DFT results

- ZrNiSn (P-62m), (20-21) surface, no spin: DFT (r2SCAN) γ_surf 1.48 J m⁻²
- Ca4Bi6O13 (Amm2), (100) surface: DFT (r2SCAN) γ_surf 0.48 J m⁻²
- CdBeGe2P4 (I-4, #82): hybrid DFT (HSE06) calculated bandgap 1.72 eV
- Rh6Co5Ge (P-3m1, #164): DFT (r2SCAN) shear modulus 88 GPa, Young's modulus E 231 GPa
- NiCu2In5Sn (P3m1): DFT (r2SCAN) theoretical density 7.96 g/cc, energy relative to the most stable decomposition products 6 meV/atom, cohesive energy per atom 3.18 eV per atom, D(E_F) 0.35 per eV per atom
- RuFe8W7Si8 (F-43m, #216): hybrid DFT (HSE06) calculated bandgap 0.08 eV
- Ga11CuTi4(112) surface (I4/mmm, #139): DFT (r2SCAN) γ_surf 1.11 J m⁻²
- TiInCuS4 (Imma, #74): DFT (r2SCAN) bulk elastic modulus 86 GPa
- Au7GeTcSb7F48 (P1, #1): r2SCAN+rVV10 (remark: the magnetic order is undecided) maximum on-site magnetic moment 3.58 μB, J_s 0.06 T, energy of the lowest non-ferromagnetic order relative to the ferromagnetic state 0.0 meV per magnetic atom
- La3Ni6Zn5 (Immm): DFT (r2SCAN) theoretical density 7.71 g/cc, energy relative to the most stable decomposition products 36 meV/atom, cohesive energy per atom 3.70 eV per atom, D(E_F) 0.60 per eV per atom
- Be7Zn7CuTlS16 (R3m, #160): DFT (r2SCAN) theoretical density 3.84 g/cc, energy relative to the most stable decomposition products 75 meV/atom, cohesive energy per atom 3.75 eV per atom
- W16Zr8O63Se (R3, #146): DFT (r2SCAN) theoretical density 5.05 g/cc, energy relative to the most stable decomposition products 57 meV/atom, cohesive energy per atom 6.65 eV per atom
- SnGeI4 (P2/m, #10): DFT (r2SCAN) theoretical density 4.78 g/cc, energy relative to the most stable decomposition products 7 meV/atom, cohesive energy per atom 2.44 eV per atom
- La3Ca2Ge3 (P6_3/mcm, #193): DFT (r2SCAN) average vacancy-set energy 1.89 eV
- Hf2W3Al (R-3m), (11-26) surface: DFT (r2SCAN) work function Φ 4.01 eV
- Al9InMg5Te20(101) surface (I-4, #82): r2SCAN+rVV10 γ_surf 0.58 J m⁻²
- Ti2KO3 (P-3m1, #164): DFT-PBEsol shear modulus 76 GPa, Young's modulus E 196 GPa
- GaAl3Sb2As2 (P-4m2), Be on Al's site: the study of a defect (r2SCAN+rVV10, against HSE06's band edges) ΔH_f of the defect at E_F = E_VBM + E_g/2 in its most favorable growth limit -0.02 eV
- Zr3Zn2Ca8O16 (C2/m, #12): hybrid DFT (HSE06) calculated bandgap 3.99 eV
- Cr2GeSb4O13 (P-1), (001) surface: r2SCAN+U ionization energy 5.28 eV
- Mn2As (P4/nmm, #129): DFT (r2SCAN) calculated bandgap 0.00 eV
- SnPt2Hf2Ge(112) surface (I-42d, #122): r2SCAN+rVV10 γ_surf 2.00 J m⁻²
- La2PtAuBi2 (P-3m1): hybrid DFT (HSE06) calculated bandgap 0.00 eV
- ZnCs2Te2 (C2/m, #12): r2SCAN+rVV10 bulk elastic modulus 12 GPa
- Sc3B5O12 (Pmna, #53): DFT (r2SCAN) theoretical density 3.76 g/cc, energy relative to the most stable decomposition products -14 meV/atom, cohesive energy per atom 6.96 eV per atom
- Zr4ScBi2N4 (P-3m1, #164): DFT (r2SCAN) cell volume per atom 16.4 Å^3/atom
- Ti4GeO10 (I4_1/a, #88): DFT (r2SCAN) ΔH_f -3.00 eV per atom
- Co13Ge3 (Pm-3m, #221): DFT (r2SCAN) cell volume per atom 11.3 Å^3/atom
- Sc2MgO4 (Fd-3m, #227): DFT (r2SCAN) cell volume per atom 11.9 Å^3/atom
- Hf17Te18 (P4mm, #99): r2SCAN+D3 magnetization M 0.00 μB/atom
- Al2PtIr2Ta3Sb (I-4m2, #119): r2SCANh magnetization M 0.00 μB/atom
- InVO4 (Cmcm): r2SCAN+U theoretical density 4.69 g/cc, energy relative to the most stable decomposition products -44 meV/atom; vs experiment: InVO4 (phase not stated): density 4.61 g/cm³ (crystalline phase)